Simulation summary

r2SCAN predicts that monoclinic ThOs2P2 (C2/c, #15) has a formation energy per atom of -0.74 eV per atom.
HSE06 gives monoclinic TlGeCl3 (P21/m, #11) a calculated direct gap Eg^dir of 4.01 eV.
r²SCAN+rVV10 predicts that triclinic RuTe7S4O28 (P1, #1) has a bulk modulus K of 38 GPa.
derived from HSE06, and from the study of self-trapping (r²SCAN, with the carrier's self-interaction removed), with any spin-orbit correction gives SnO2 (Pnma) a calculated energy gap, corrected for any spin-orbit coupling, minus the depth of the self-trapped hole (STH) state measured from the VBM of 1.62 eV.
HSE06 predicts that orthorhombic Mg2ZnO3 (Fddd, #70) has a calculated bandgap energy of 4.96 eV.
r²SCAN+rVV10 predicts that triclinic In6Al6SbAs11 (P1, #1) has a bulk modulus K of 67 GPa.
r2SCAN gives tetragonal Ga2Al7 (001) (P4/mmm, #123) an E_surf of 0.56 J/m^2.
r²SCAN, from the Fermi surface gives tetragonal Ni8Si (I4/mmm, #139) a mean intraband plasma frequency of 5.47 eV.
r2SCAN predicts that Ce2Os3Si (R-3m) has a modulus of rigidity of 20 GPa and a Young's modulus of 59 GPa.
r2SCAN gives monoclinic Na2BeSiSe4 (C2, #5) a vertical energy gap from the conduction band edge to the next band up of 0.38 eV, a smallest energy separation to the next band among states near the valence band maximum of 0.40 eV, a minimum eigenvalue of the hole effective-mass tensor of 0.42 mₑ, an effective hole mass mh* along the direction of largest mass of 1.12 mₑ, an abs(Ev↑ − Ev↓) of 0.00 eV and an energy separation between the highest and second-highest valence bands at the VBM k-point of 0.45 eV.
r2SCAN gives orthorhombic MnNi23Sn8 (Amm2, #38) a volume of 12.7 Å3/atom.
r²SCAN+rVV10 gives tetragonal Pd8GeTe (P-4, #81) a bulk modulus K of 160 GPa.
r²SCAN+rVV10 gives orthorhombic calcium indium sulfide (Fddd, #70) a bulk modulus K of 45 GPa.
r2SCAN predicts that tetragonal Mg4Hf4Zr8N16H (I4mm, #107) has a volume of 11.3 Å3/atom.
r²SCAN+rVV10 gives rhombohedral Ga7Te10 (R32, #155) a calculated bandgap energy of 1.15 eV.
r2SCAN predicts that monoclinic SrHf(AsO4)2 (C2/m, #12) has a bulk modulus K of 58 GPa.
r2SCAN gives the (105) surface of Sr3Zn2Sc2As2O5 (I4/mmm) a VBM depth below vacuum of 2.79 eV.
r2SCAN predicts that fluorite-type uranium dinitride has a density of 12.12 g cm⁻³ and a cohesive energy of 6.57 eV per atom. Measurements on it find a density of 11.73 g/cm³ (face-centred cubic).
HSE06 predicts that tetragonal CuPN2 (I-42d, #122) has a formation energy per atom of -0.26 eV per atom.
r2SCAN gives hexagonal TaNb3N4 (21-30) (P-6, #174) an E_surf of 2.97 J/m^2.
r2SCAN gives triclinic TlGa9(OH)10F20 (P-1, #2) a formation energy per atom of -2.16 eV per atom.
r²SCAN+rVV10 gives monoclinic vanadyl arsenate (010) (Cc, #9) an E_surf of 0.98 J/m^2.
r2SCAN gives rhombohedral AgBeGaO3 (10-14) (R3m, #160) an E_surf of 1.19 J/m^2.
r²SCAN+rVV10 predicts that rhombohedral Ba3SrTe2Se2 (01-18) (R-3m, #166) (remark: on (01−18), S next to Ba and Sr, H to Se) has an activation barrier Ea for dissociating gaseous H2S on the surface with the exchange-correlation functional employed of 0.04 eV, an activation barrier Ea for H2S(ads) dissociation with the exchange-correlation functional employed of 0.62 eV, a H2S dissociation TS energy (functional used in this trial) of 0.04 eV and an energy of side-by-side H2S dissociation products with the DFT functional chosen for the trial of 0.01 eV.